r2SCAN gives the H_i defect in alpha-quartz SiO2 (charge +1, C1 symmetry, local vibrational mode: the 2nd highest of 2, a bend or wag of H across its bond to O) (remark: may depend on the cell's size and k-points) a harmonic wavenumber of 1317 cm-1 and a harmonic wavenumber (¹⁸O in place of ¹⁶O at an O 1.00 Å from the defect's H) of 1311 cm-1.

PBEsol gives the band of the bend of SiH bonded to three Si (2 modes per cell) at the reacting site after the step PH3(g) → PH2* + H* (at the two atoms of one dimer (bare Si and bare Si)) on bare silicon (001) surface with a 2×1 reconstruction (cell covering 2.4 square nanometres) (remark: the product may have lower forms) a harmonic wavenumber (intensity-weighted mean) of 587 cm-1.

r2SCAN gives the H_i–F_i complex in monoclinic HfO2 (P21/c) (charge +1, C1 symmetry, local vibrational mode: the 3rd highest of 3, a bend or wag of H across its bond to O) (remark: may lie within the host's longitudinal optical band) a harmonic wavenumber of 840 cm-1 and a harmonic wavenumber (¹⁸O in place of ¹⁶O at an O 0.97 Å from the defect's H) of 838 cm-1.

HSE06 at r2SCAN's lattice predicts that the N_i–H_i complex in wurtzite GaN (P63mc) (charge +1, C1 symmetry, local vibrational mode: the highest of 7, mainly a stretch of N-H) has a harmonic wavenumber of 3237 cm-1.

PBEsol at r2SCAN's lattice predicts that the C_N–B_Si complex in β-Si3N4 (charge +2, C1 symmetry, local vibrational mode: the 2nd highest of 3) has a harmonic wavenumber of 1193 cm-1.

r2SCAN+rVV10 gives the band of the O-H stretch of hydrogen-bonded OH bonded to two Al (one mode per cell) at the reacting site before the step O-H* + O-HfCl3* → (O)2HfCl2* + HCl (earlier: HfCl4 binds at O-H and loses Cl as HCl) on hydroxylated α-Al2O3(0001), with 15.3 bridging OH per nm² (1.4 nm² cell) (remark: such values missed their lab check in r2SCAN+rVV10) a harmonic wavenumber of 3608 cm-1 and a harmonic wavenumber with D in place of H of 2627 cm-1.